Calculated properties

ligand redistribution TaH2Cl3(g) + AlH3(g) → TaH3Cl2(g) + AlH2Cl(g)
functional: collision-limit rate theory on ωB97M-V//ωB97X-D3(BJ)
remark: not checked against measurements; no saddle was found, and the real rate may be far lower; the pair may be trapped as a complex
log10 of an upper limit on the rate constant (cm³ molecule⁻¹ s⁻¹) at 100 °C in the high-pressure limit: -9.4
log10 of an upper limit on the rate constant (cm³ molecule⁻¹ s⁻¹) at 200 °C in the high-pressure limit: -9.3
log10 of an upper limit on the rate constant (cm³ molecule⁻¹ s⁻¹) at 300 °C in the high-pressure limit: -9.3
log10 of an upper limit on the rate constant (cm³ molecule⁻¹ s⁻¹) at 400 °C in the high-pressure limit: -9.2

the gas-phase ligand exchange Si(OCH3)4 + AlCl3 → SiCl(OCH3)3 + Al(CH3O)Cl2
functional: collision-limit rate theory on r2SCAN-D4//ωB97X-D3(BJ)
remark: not checked against measurements; no saddle was found, and the real rate may be far lower; the pair may be trapped as a complex
log10 of an upper limit on the rate constant (cm³ molecule⁻¹ s⁻¹) at 100 °C in the high-pressure limit: -12.1
log10 of an upper limit on the rate constant (cm³ molecule⁻¹ s⁻¹) at 200 °C in the high-pressure limit: -11.3
log10 of an upper limit on the rate constant (cm³ molecule⁻¹ s⁻¹) at 300 °C in the high-pressure limit: -10.8
log10 of an upper limit on the rate constant (cm³ molecule⁻¹ s⁻¹) at 400 °C in the high-pressure limit: -10.4

ligand redistribution HfH2I2(g) + SiH4(g) → HfH3I(g) + SiH3I(g)
functional: collision-limit rate theory on PBE0-D3(BJ)//ωB97X-D3(BJ)
remark: not checked against measurements; no saddle was found, and the real rate may be far lower; a second search found a slower path, over a saddle
log10 of an upper limit on the rate constant (cm³ molecule⁻¹ s⁻¹) at 100 °C in the high-pressure limit: -26.5
log10 of an upper limit on the rate constant (cm³ molecule⁻¹ s⁻¹) at 200 °C in the high-pressure limit: -22.6
log10 of an upper limit on the rate constant (cm³ molecule⁻¹ s⁻¹) at 300 °C in the high-pressure limit: -20.1
log10 of an upper limit on the rate constant (cm³ molecule⁻¹ s⁻¹) at 400 °C in the high-pressure limit: -18.4

vapor-phase conversion of WBr5 and SiCl3 into WBr4 and SiBrCl3 by an abstraction mechanism
functional: collision theory for hard spheres 5 Å across
remark: not checked against measurements; no saddle was found, and the real rate may be far lower
log10 of an upper limit on the rate constant (cm³ molecule⁻¹ s⁻¹) at 100 °C in the high-pressure limit: -9.7
log10 of an upper limit on the rate constant (cm³ molecule⁻¹ s⁻¹) at 200 °C in the high-pressure limit: -9.6
log10 of an upper limit on the rate constant (cm³ molecule⁻¹ s⁻¹) at 300 °C in the high-pressure limit: -9.6
log10 of an upper limit on the rate constant (cm³ molecule⁻¹ s⁻¹) at 400 °C in the high-pressure limit: -9.5

the gas-phase protolysis Ga(OH)F2 + H2O → Ga(OH)2F + HF
functional: collision-limit rate theory on ωB97M-V//ωB97X-D3(BJ)
remark: this method missed its lab check on rates; no saddle was found, and the real rate may be far lower
log10 of an upper limit on the rate constant (cm³ molecule⁻¹ s⁻¹) at 100 °C in the high-pressure limit: -12.8
log10 of an upper limit on the rate constant (cm³ molecule⁻¹ s⁻¹) at 200 °C in the high-pressure limit: -12.2
log10 of an upper limit on the rate constant (cm³ molecule⁻¹ s⁻¹) at 300 °C in the high-pressure limit: -11.7
log10 of an upper limit on the rate constant (cm³ molecule⁻¹ s⁻¹) at 400 °C in the high-pressure limit: -11.4

gas-phase ligand transfer Ti(CH3CH(CH3)O)4 + BH3 -> TiH(CH3CH(CH3)O)3 + BH2OCH(CH3)2
functional: collision theory for hard spheres 5 Å across
remark: not checked against measurements; no saddle was found, and the real rate may be far lower
log10 of an upper limit on the rate constant (cm³ molecule⁻¹ s⁻¹) at 100 °C in the high-pressure limit: -9.2
log10 of an upper limit on the rate constant (cm³ molecule⁻¹ s⁻¹) at 200 °C in the high-pressure limit: -9.2
log10 of an upper limit on the rate constant (cm³ molecule⁻¹ s⁻¹) at 300 °C in the high-pressure limit: -9.1
log10 of an upper limit on the rate constant (cm³ molecule⁻¹ s⁻¹) at 400 °C in the high-pressure limit: -9.1

ligand redistribution AlHCl2(g) + BH3(g) → AlH2Cl(g) + BH2Cl(g)
functional: collision-limit rate theory on r2SCAN-D4//ωB97X-D3(BJ)
remark: not checked against measurements; no saddle was found, and the real rate may be far lower; the pair may be trapped as a complex
log10 of an upper limit on the rate constant (cm³ molecule⁻¹ s⁻¹) at 100 °C in the high-pressure limit: -16.9
log10 of an upper limit on the rate constant (cm³ molecule⁻¹ s⁻¹) at 200 °C in the high-pressure limit: -15.2
log10 of an upper limit on the rate constant (cm³ molecule⁻¹ s⁻¹) at 300 °C in the high-pressure limit: -14.0
log10 of an upper limit on the rate constant (cm³ molecule⁻¹ s⁻¹) at 400 °C in the high-pressure limit: -13.2

homogeneous gas-phase protolytic reaction between Ga(OH)2F and H2O producing Ga(OH)3 and HF
functional: collision-limit rate theory on PBE0-D3(BJ)//ωB97X-D3(BJ)
remark: the same calculation in ωB97M-V missed its lab check on rates; no saddle was found, and the real rate may be far lower
log10 of an upper limit on the rate constant (cm³ molecule⁻¹ s⁻¹) at 100 °C in the high-pressure limit: -13.5
log10 of an upper limit on the rate constant (cm³ molecule⁻¹ s⁻¹) at 200 °C in the high-pressure limit: -12.7
log10 of an upper limit on the rate constant (cm³ molecule⁻¹ s⁻¹) at 300 °C in the high-pressure limit: -12.1
log10 of an upper limit on the rate constant (cm³ molecule⁻¹ s⁻¹) at 400 °C in the high-pressure limit: -11.7

gas-phase oxidative addition Ru(CH3)Cp(CO) + GeH4 → RuH(GeH3)(CH3)Cp(CO)
functional: collision theory for hard spheres 5 Å across
remark: not checked against measurements; no saddle was found, and the real rate may be far lower; may be far slower at low pressure
log10 of an upper limit on the rate constant (cm³ molecule⁻¹ s⁻¹) at 100 °C in the high-pressure limit: -9.5
log10 of an upper limit on the rate constant (cm³ molecule⁻¹ s⁻¹) at 200 °C in the high-pressure limit: -9.5
log10 of an upper limit on the rate constant (cm³ molecule⁻¹ s⁻¹) at 300 °C in the high-pressure limit: -9.4
log10 of an upper limit on the rate constant (cm³ molecule⁻¹ s⁻¹) at 400 °C in the high-pressure limit: -9.4

gas-phase protonolysis Ti(N(CH3)2)4 + HI → Ti(N(CH3)2)3I + HN(CH3)2
functional: collision theory for hard spheres 5 Å across
remark: not checked against measurements; no saddle was found, and the real rate may be far lower; a second search found a slower path, over a saddle
log10 of an upper limit on the rate constant (cm³ molecule⁻¹ s⁻¹) at 100 °C in the high-pressure limit: -9.6
log10 of an upper limit on the rate constant (cm³ molecule⁻¹ s⁻¹) at 200 °C in the high-pressure limit: -9.6
log10 of an upper limit on the rate constant (cm³ molecule⁻¹ s⁻¹) at 300 °C in the high-pressure limit: -9.5
log10 of an upper limit on the rate constant (cm³ molecule⁻¹ s⁻¹) at 400 °C in the high-pressure limit: -9.5

ligand redistribution Zr(CH3)3Cl(g) + Al(CH3)3(g) → Zr(CH3)4(g) + Al(CH3)2Cl(g)
functional: collision-limit rate theory on ωB97M-V//ωB97X-D3(BJ)
remark: not checked against measurements; no saddle was found, and the real rate may be far lower
log10 of an upper limit on the rate constant (cm³ molecule⁻¹ s⁻¹) at 100 °C in the high-pressure limit: -14.9
log10 of an upper limit on the rate constant (cm³ molecule⁻¹ s⁻¹) at 200 °C in the high-pressure limit: -13.6
log10 of an upper limit on the rate constant (cm³ molecule⁻¹ s⁻¹) at 300 °C in the high-pressure limit: -12.7
log10 of an upper limit on the rate constant (cm³ molecule⁻¹ s⁻¹) at 400 °C in the high-pressure limit: -12.1

ligand redistribution VCl4(g) + BH3(g) → VHCl3(g) + BH2Cl(g)
functional: collision-limit rate theory on r2SCAN-D4//ωB97X-D3(BJ)
remark: not checked against measurements; no saddle was found, and the real rate may be far lower; a second search found a slower path, over a saddle
log10 of an upper limit on the rate constant (cm³ molecule⁻¹ s⁻¹) at 100 °C in the high-pressure limit: -13.7
log10 of an upper limit on the rate constant (cm³ molecule⁻¹ s⁻¹) at 200 °C in the high-pressure limit: -12.3
log10 of an upper limit on the rate constant (cm³ molecule⁻¹ s⁻¹) at 300 °C in the high-pressure limit: -11.3
log10 of an upper limit on the rate constant (cm³ molecule⁻¹ s⁻¹) at 400 °C in the high-pressure limit: -10.7

the gas-phase ligand exchange NbH3F2 + BH3 → NbH4F + BH2F
functional: collision-limit rate theory on ωB97M-V//ωB97X-D3(BJ)
remark: not checked against measurements; no saddle was found, and the real rate may be far lower; one step's saddle wasn't found in DFT; the pair may be trapped as a complex
log10 of an upper limit on the rate constant (cm³ molecule⁻¹ s⁻¹) at 100 °C in the high-pressure limit: -19.2
log10 of an upper limit on the rate constant (cm³ molecule⁻¹ s⁻¹) at 200 °C in the high-pressure limit: -16.8
log10 of an upper limit on the rate constant (cm³ molecule⁻¹ s⁻¹) at 300 °C in the high-pressure limit: -15.2
log10 of an upper limit on the rate constant (cm³ molecule⁻¹ s⁻¹) at 400 °C in the high-pressure limit: -14.1

homogeneous gas-phase protolytic reaction between VCl4 and HCOOH producing V(HCOO)Cl3 and HCl
functional: collision-limit rate theory on ωB97M-V//ωB97X-D3(BJ)
remark: this method missed its lab check on rates; no saddle was found, and the real rate may be far lower; a second search found a slower path, over a saddle
log10 of an upper limit on the rate constant (cm³ molecule⁻¹ s⁻¹) at 100 °C in the high-pressure limit: -12.6
log10 of an upper limit on the rate constant (cm³ molecule⁻¹ s⁻¹) at 200 °C in the high-pressure limit: -12.0
log10 of an upper limit on the rate constant (cm³ molecule⁻¹ s⁻¹) at 300 °C in the high-pressure limit: -11.5
log10 of an upper limit on the rate constant (cm³ molecule⁻¹ s⁻¹) at 400 °C in the high-pressure limit: -11.2

gas-phase oxidative addition CoCp(CO) + HBr → CoHCpBr(CO)
functional: collision-limit rate theory on r2SCAN-D4//ωB97X-D3(BJ)
remark: the same calculation in ωB97M-V missed its lab check on rates; no saddle was found, and the real rate may be far lower; a species has a lower, rearranged form; needs a change of spin, so may be far slower; another path, which needs no crossing of spins, may set the rate; may be far slower at low pressure
log10 of the upper limit to the high-pressure rate constant (cm³ molecule⁻¹ s⁻¹) for the singlet pathway at 100 °C: -9.5
log10 of the upper limit to the high-pressure rate constant (cm³ molecule⁻¹ s⁻¹) for the singlet pathway at 200 °C: -9.5
log10 of the upper limit to the high-pressure rate constant (cm³ molecule⁻¹ s⁻¹) for the singlet pathway at 300 °C: -9.4
log10 of the upper limit to the high-pressure rate constant (cm³ molecule⁻¹ s⁻¹) for the singlet pathway at 400 °C: -9.4

gas-phase protolysis Co(acac)2 + CH3CH(CH3)OH → Co(CH3CH(CH3)O)(acac) + Hacac, Hacac: acetylacetone (enol), acac: acetylacetonate
functional: collision-limit rate theory on ωB97M-V//ωB97X-D3(BJ)
remark: this method missed its lab check on rates; no saddle was found, and the real rate may be far lower
log10 of an upper limit on the rate constant (cm³ molecule⁻¹ s⁻¹) at 100 °C in the high-pressure limit: -24.4
log10 of an upper limit on the rate constant (cm³ molecule⁻¹ s⁻¹) at 200 °C in the high-pressure limit: -20.9
log10 of an upper limit on the rate constant (cm³ molecule⁻¹ s⁻¹) at 300 °C in the high-pressure limit: -18.7
log10 of an upper limit on the rate constant (cm³ molecule⁻¹ s⁻¹) at 400 °C in the high-pressure limit: -17.1

the gas-phase insertion ScCl3 + GeH2 → Sc(GeH2Cl)Cl2
functional: collision theory for hard spheres 5 Å across
remark: not checked against measurements; no saddle was found, and the real rate may be far lower; may be far slower at low pressure
log10 of an upper limit on the rate constant (cm³ molecule⁻¹ s⁻¹) at 100 °C in the high-pressure limit: -9.5
log10 of an upper limit on the rate constant (cm³ molecule⁻¹ s⁻¹) at 200 °C in the high-pressure limit: -9.5
log10 of an upper limit on the rate constant (cm³ molecule⁻¹ s⁻¹) at 300 °C in the high-pressure limit: -9.4
log10 of an upper limit on the rate constant (cm³ molecule⁻¹ s⁻¹) at 400 °C in the high-pressure limit: -9.4

ligand redistribution HfH3I(g) + AlH3(g) → HfH4(g) + AlH2I(g)
functional: collision-limit rate theory on CCSD(T)//ωB97X-D3(BJ)
remark: not checked against measurements; no saddle was found, and the real rate may be far lower; the pair may be trapped as a complex
log10 of an upper limit on the rate constant (cm³ molecule⁻¹ s⁻¹) at 100 °C in the high-pressure limit: -17.8
log10 of an upper limit on the rate constant (cm³ molecule⁻¹ s⁻¹) at 200 °C in the high-pressure limit: -16.0
log10 of an upper limit on the rate constant (cm³ molecule⁻¹ s⁻¹) at 300 °C in the high-pressure limit: -14.9
log10 of an upper limit on the rate constant (cm³ molecule⁻¹ s⁻¹) at 400 °C in the high-pressure limit: -14.1

gas-phase oxidative addition Ir(EtCp) + GeH4 → IrH(EtCp)(GeH3)
functional: collision theory for hard spheres 5 Å across
remark: not checked against measurements; no saddle was found, and the real rate may be far lower; needs a change of spin, so may be far slower; may be far slower at low pressure
log10 of the upper limit to the high-pressure rate constant (cm³ molecule⁻¹ s⁻¹) for the singlet pathway at 100 °C: -9.5
log10 of the upper limit to the high-pressure rate constant (cm³ molecule⁻¹ s⁻¹) for the singlet pathway at 200 °C: -9.5
log10 of the upper limit to the high-pressure rate constant (cm³ molecule⁻¹ s⁻¹) for the singlet pathway at 300 °C: -9.5
log10 of the upper limit to the high-pressure rate constant (cm³ molecule⁻¹ s⁻¹) for the singlet pathway at 400 °C: -9.4

ligand redistribution HfHCl3(g) + AlH3(g) → HfH2Cl2(g) + AlH2Cl(g)
functional: collision-limit rate theory on CCSD(T)//ωB97X-D3(BJ)
remark: not checked against measurements; no saddle was found, and the real rate may be far lower; the pair may be trapped as a complex
log10 of an upper limit on the rate constant (cm³ molecule⁻¹ s⁻¹) at 100 °C in the high-pressure limit: -15.5
log10 of an upper limit on the rate constant (cm³ molecule⁻¹ s⁻¹) at 200 °C in the high-pressure limit: -13.9
log10 of an upper limit on the rate constant (cm³ molecule⁻¹ s⁻¹) at 300 °C in the high-pressure limit: -12.9
log10 of an upper limit on the rate constant (cm³ molecule⁻¹ s⁻¹) at 400 °C in the high-pressure limit: -12.1

homogeneous gas-phase protolytic reaction between TiH3I and H2 producing TiH4 and HI
functional: collision-limit rate theory on r2SCAN-D4//ωB97X-D3(BJ)
remark: the same calculation in ωB97M-V missed its lab check on rates; no saddle was found, and the real rate may be far lower
log10 of an upper limit on the rate constant (cm³ molecule⁻¹ s⁻¹) at 100 °C in the high-pressure limit: -36.8
log10 of an upper limit on the rate constant (cm³ molecule⁻¹ s⁻¹) at 200 °C in the high-pressure limit: -30.9
log10 of an upper limit on the rate constant (cm³ molecule⁻¹ s⁻¹) at 300 °C in the high-pressure limit: -27.1
log10 of an upper limit on the rate constant (cm³ molecule⁻¹ s⁻¹) at 400 °C in the high-pressure limit: -24.4

gas-phase ligand exchange CoCl2 + SiH3N(CH3)2 → Co(N(CH3)2)Cl + SiH3Cl
functional: collision-limit rate theory on PBE0-D3(BJ)//ωB97X-D3(BJ)
remark: not checked against measurements; no saddle was found, and the real rate may be far lower
log10 of an upper limit on the rate constant (cm³ molecule⁻¹ s⁻¹) at 100 °C in the high-pressure limit: -13.3
log10 of an upper limit on the rate constant (cm³ molecule⁻¹ s⁻¹) at 200 °C in the high-pressure limit: -12.3
log10 of an upper limit on the rate constant (cm³ molecule⁻¹ s⁻¹) at 300 °C in the high-pressure limit: -11.7
log10 of an upper limit on the rate constant (cm³ molecule⁻¹ s⁻¹) at 400 °C in the high-pressure limit: -11.2

ligand redistribution Ta(CH3O)5(g) + Zn(C2H5)2(g) → Ta(C2H5)(CH3O)4(g) + Zn(C2H5)(CH3O)(g)
functional: collision-limit rate theory on PBE0-D3(BJ)//ωB97X-D3(BJ)
remark: not checked against measurements; no saddle was found, and the real rate may be far lower
log10 of an upper limit on the rate constant (cm³ molecule⁻¹ s⁻¹) at 100 °C in the high-pressure limit: -19.3
log10 of an upper limit on the rate constant (cm³ molecule⁻¹ s⁻¹) at 200 °C in the high-pressure limit: -17.0
log10 of an upper limit on the rate constant (cm³ molecule⁻¹ s⁻¹) at 300 °C in the high-pressure limit: -15.6
log10 of an upper limit on the rate constant (cm³ molecule⁻¹ s⁻¹) at 400 °C in the high-pressure limit: -14.5

gas-phase ligand exchange Cu(dmap)2 + SiH3N(CH3)2 → Cu(N(CH3)2)(dmap) + SiH3OCH(CH2N(CH3)2)(CH3), dmap: 1-dimethylamino-2-propoxide
functional: collision-limit rate theory on ωB97M-V//ωB97X-D3(BJ)
remark: not checked against measurements; no saddle was found, and the real rate may be far lower; a second search found a slower path, over a saddle
log10 of an upper limit on the rate constant (cm³ molecule⁻¹ s⁻¹) at 100 °C in the high-pressure limit: -15.8
log10 of an upper limit on the rate constant (cm³ molecule⁻¹ s⁻¹) at 200 °C in the high-pressure limit: -14.1
log10 of an upper limit on the rate constant (cm³ molecule⁻¹ s⁻¹) at 300 °C in the high-pressure limit: -13.0
log10 of an upper limit on the rate constant (cm³ molecule⁻¹ s⁻¹) at 400 °C in the high-pressure limit: -12.3

ligand redistribution HfH2I2(g) + BH3(g) → HfH3I(g) + BH2I(g)
functional: collision-limit rate theory on r2SCAN-D4//ωB97X-D3(BJ)
remark: not checked against measurements; no saddle was found, and the real rate may be far lower; one step's saddle wasn't found in DFT; the pair may be trapped as a complex
log10 of an upper limit on the rate constant (cm³ molecule⁻¹ s⁻¹) at 100 °C in the high-pressure limit: -26.8
log10 of an upper limit on the rate constant (cm³ molecule⁻¹ s⁻¹) at 200 °C in the high-pressure limit: -22.9
log10 of an upper limit on the rate constant (cm³ molecule⁻¹ s⁻¹) at 300 °C in the high-pressure limit: -20.4
log10 of an upper limit on the rate constant (cm³ molecule⁻¹ s⁻¹) at 400 °C in the high-pressure limit: -18.6

the gas-phase protolysis HfH2F2 + H2 → HfH3F + HF
functional: collision-limit rate theory on CCSD(T)//ωB97X-D3(BJ)
remark: the same calculation in ωB97M-V missed its lab check on rates; no saddle was found, and the real rate may be far lower
log10 of an upper limit on the rate constant (cm³ molecule⁻¹ s⁻¹) at 100 °C in the high-pressure limit: -41.0
log10 of an upper limit on the rate constant (cm³ molecule⁻¹ s⁻¹) at 200 °C in the high-pressure limit: -34.1
log10 of an upper limit on the rate constant (cm³ molecule⁻¹ s⁻¹) at 300 °C in the high-pressure limit: -29.6
log10 of an upper limit on the rate constant (cm³ molecule⁻¹ s⁻¹) at 400 °C in the high-pressure limit: -26.4

gas-phase oxidative addition IrCp + HCl → IrHCpCl
functional: collision theory for hard spheres 5 Å across
remark: not checked against measurements; no saddle was found, and the real rate may be far lower; needs a change of spin, so may be far slower; may be far slower at low pressure
log10 of the upper limit to the high-pressure rate constant (cm³ molecule⁻¹ s⁻¹) for the singlet pathway at 100 °C: -9.4
log10 of the upper limit to the high-pressure rate constant (cm³ molecule⁻¹ s⁻¹) for the singlet pathway at 200 °C: -9.4
log10 of the upper limit to the high-pressure rate constant (cm³ molecule⁻¹ s⁻¹) for the singlet pathway at 300 °C: -9.3
log10 of the upper limit to the high-pressure rate constant (cm³ molecule⁻¹ s⁻¹) for the singlet pathway at 400 °C: -9.3

gas-phase ligand exchange Ti(N(CH3)2)2Cl2 + AlCl3 → Ti(N(CH3)2)Cl3 + Al(N(CH3)2)Cl2
functional: collision-limit rate theory on PW6B95-D3(BJ)//ωB97X-D3(BJ)
remark: not checked against measurements; no saddle was found, and the real rate may be far lower; the pair may be trapped as a complex
log10 of an upper limit on the rate constant (cm³ molecule⁻¹ s⁻¹) at 100 °C in the high-pressure limit: -9.9
log10 of an upper limit on the rate constant (cm³ molecule⁻¹ s⁻¹) at 200 °C in the high-pressure limit: -9.8
log10 of an upper limit on the rate constant (cm³ molecule⁻¹ s⁻¹) at 300 °C in the high-pressure limit: -9.8
log10 of an upper limit on the rate constant (cm³ molecule⁻¹ s⁻¹) at 400 °C in the high-pressure limit: -9.7

homogeneous gas-phase protolytic reaction between ScBr2F and HF producing ScBrF2 and HBr
functional: collision-limit rate theory on PW6B95-D3(BJ)//ωB97X-D3(BJ)
remark: the same calculation in ωB97M-V missed its lab check on rates; no saddle was found, and the real rate may be far lower
log10 of an upper limit on the rate constant (cm³ molecule⁻¹ s⁻¹) at 100 °C in the high-pressure limit: -9.3
log10 of an upper limit on the rate constant (cm³ molecule⁻¹ s⁻¹) at 200 °C in the high-pressure limit: -9.2
log10 of an upper limit on the rate constant (cm³ molecule⁻¹ s⁻¹) at 300 °C in the high-pressure limit: -9.2
log10 of an upper limit on the rate constant (cm³ molecule⁻¹ s⁻¹) at 400 °C in the high-pressure limit: -9.2

homogeneous gas-phase protolytic reaction between Ru(CH3O)F4 and CH3OH producing Ru(CH3O)2F3 and HF
functional: collision-limit rate theory on r2SCAN-D4//ωB97X-D3(BJ)
remark: the same calculation in ωB97M-V missed its lab check on rates; no saddle was found, and the real rate may be far lower; a ground state's spin is unsure; needs a change of spin, so may be far slower
log10 of an upper bound on the rate constant in cm³ molecule⁻¹ s⁻¹ (100 °C, quartet path, high-pressure limit): -10.8
log10 of an upper bound on the rate constant in cm³ molecule⁻¹ s⁻¹ (200 °C, quartet path, high-pressure limit): -10.8
log10 of an upper bound on the rate constant in cm³ molecule⁻¹ s⁻¹ (300 °C, quartet path, high-pressure limit): -10.8
log10 of an upper bound on the rate constant in cm³ molecule⁻¹ s⁻¹ (400 °C, quartet path, high-pressure limit): -10.8

ligand redistribution TaH3Cl2(g) + AlH3(g) → TaH4Cl(g) + AlH2Cl(g)
functional: collision-limit rate theory on r2SCAN-D4//ωB97X-D3(BJ)
remark: not checked against measurements; no saddle was found, and the real rate may be far lower; the pair may be trapped as a complex
log10 of an upper limit on the rate constant (cm³ molecule⁻¹ s⁻¹) at 100 °C in the high-pressure limit: -15.2
log10 of an upper limit on the rate constant (cm³ molecule⁻¹ s⁻¹) at 200 °C in the high-pressure limit: -13.7
log10 of an upper limit on the rate constant (cm³ molecule⁻¹ s⁻¹) at 300 °C in the high-pressure limit: -12.7
log10 of an upper limit on the rate constant (cm³ molecule⁻¹ s⁻¹) at 400 °C in the high-pressure limit: -12.0

homogeneous gas-phase protolytic reaction between AlF3 and CH3SH producing Al(CH3S)F2 and HF
functional: collision-limit rate theory on r2SCAN-D4//ωB97X-D3(BJ)
remark: the same calculation in ωB97M-V missed its lab check on rates; no saddle was found, and the real rate may be far lower
log10 of an upper limit on the rate constant (cm³ molecule⁻¹ s⁻¹) at 100 °C in the high-pressure limit: -19.7
log10 of an upper limit on the rate constant (cm³ molecule⁻¹ s⁻¹) at 200 °C in the high-pressure limit: -17.5
log10 of an upper limit on the rate constant (cm³ molecule⁻¹ s⁻¹) at 300 °C in the high-pressure limit: -16.1
log10 of an upper limit on the rate constant (cm³ molecule⁻¹ s⁻¹) at 400 °C in the high-pressure limit: -15.1